First-principles data

compound; space group; case; method; remark; energy of substitution [eV]
monoclinic zirconium titanium selenide ZrTiSe4; No. 10; Ga_Ti center, 1 in every 4 substituted; vdW-DF-cx; doubtful: it includes the strain energy of another functional's geometry; 2.95
monoclinic MgCu2SiSTe3; No. 8; Sb_Te center (site 1 of 2), 1 in every 12 substituted; PET-OMat-S (machine-learned potential); -; 0.96
CsCl-type PdIn; -; Sn_Pd center, 1 in every 16 substituted; DFT-LDA; doubtful: it includes the strain energy of another functional's geometry; 2.26
pseudobrookite-type MgTi2O5; -; Ir_Ti center, 1 in every 12 substituted; HSE06 hybrid DFT; -; 8.64
Te2SeO7; -; vanadium atom occupying a Te lattice site in a sheet, 1 in every 8 substituted; mBEEF; doubtful: it includes the strain energy of another functional's geometry; -3.49
rhombohedral V2CS2; No. 166; Bi_S center, 1 in every 14 substituted; PET-OMAD-S (machine-learned potential); doubtful: it includes the strain energy of another functional's geometry; 0.99
Cu3AsS4; I-42m; Mg substituting for Cu (site 1 of 2), 1 in 15; MACE-MPA-0 (machine-learned potential); -; -1.71
NbS2; -; Bi substituting for Nb in a sheet, 1 in 12; DFT-LDA; doubtful: it includes the strain energy of another functional's geometry; 3.98
orthorhombic Ni-Ag-Cu-Sn compound Ni8AgCu4Sn3; No. 47; Ga_Ni center (next to 2 Ag, 4 Cu, 4 Ni and 2 Sn), 1 in every 16 substituted; r2SCAN meta-GGA; -; 0.09
Mg7In2Ga2; C2/m; Tl substituting for In, 1 in 6; r2SCAN meta-GGA; -; 0.23
AgTl2AsSe4; P1; Pb substituting for Ag, 1 in 4; HSE06 hybrid DFT; -; 0.25
wurtzite-derived ZnSiN2; -; Sn_Si center, 1 in every 8 substituted; DFT-LDA; doubtful: it includes the strain energy of another functional's geometry; 4.17
MAX-phase Mo2GaC; -; Si_Ga center, 1 in every 8 substituted; DFT-LDA; doubtful: it includes the strain energy of another functional's geometry; -0.12
cubic cesium rubidium gallium fluoride Cs2RbGaF6; No. 225; O_F center, 1 in every 18 substituted; HSE06 hybrid DFT; doubtful: it includes the strain energy of another functional's geometry; 4.72
tantalum selenide TaSe2; -; Sb_Ta center in a sheet, 1 in every 12 substituted; r2SCAN meta-GGA; -; 2.77
Ag2ZnSiS4; Pc; Cl substituting for S (site 2 of 4), 1 in 16; DFT-LDA; doubtful: it includes the strain energy of another functional's geometry; 1.65
orthorhombic hafnium cobalt boride Hf2Co5B4; No. 69; Ru_Co center (site 1 of 3), 1 in every 15 substituted; r2SCAN meta-GGA; -; 0.44
rhombohedral Cd4Zn3SeTe6; No. 160; P_Te center (site 3 of 6), 1 in every 18 substituted; PET-OMat-S (machine-learned potential); -; 0.97
rhombohedral Au-Sn compound Au2Sn3; No. 167; Cd_Au center, 1 in every 12 substituted; r²SCAN+D3(BJ)-ATM; -; 0.78
rhombohedral tantalum niobium carbide TaNb2C2; No. 166; Sc_Nb center, 1 in every 14 substituted; r²SCAN+SOC; doubtful: it includes the strain energy of another functional's geometry; -0.31
monoclinic magnesium nickel silicide MgNiSi3; No. 12; Cu_Ni center, 1 in every 10 substituted; DFT-LDA; doubtful: it includes the strain energy of another functional's geometry; 1.38
Pb4Hf3TiO12; Pm; Sn substituting for Pb (site 3 of 3), 1 in 8; BEEF-vdW; doubtful: it includes the strain energy of another functional's geometry; 0.19
B20 PtAl; -; Cr_Al center, 1 in every 16 substituted; HSE06 hybrid DFT; -; 2.18
monoclinic Ta2WS5Se; No. 8; P_S center (site 3 of 3), 1 in every 20 substituted; HSE06+D3(BJ); -; 2.16